At the HSE level, Y2Zr4Pt5Rh (I4/mmm, tetragonal) shows a volume of 20 Å³/atom.

According to optB88-vdW, Li2PtH6 (Fm-3m, cubic) has a volume of 8 Å³/atom.

According to PET-OMAD-S (machine-learned potential), Ta3MoGeP3 (Amm2, orthorhombic) has a volume of 16 Å³/atom.

According to DFT-LDA, K2GeF2Cl4 (I4/mmm, tetragonal) has a volume of 21 Å³/atom.